We ran rev-vdW-DF2 on the elementary step SiHCl* + * → SiH* + Cl* on Mo₅Si₃(110) with Si termination (remark: not checked against measurements) and found that its ΔE_rxn (species adsorbed separately) is -0.37 eV.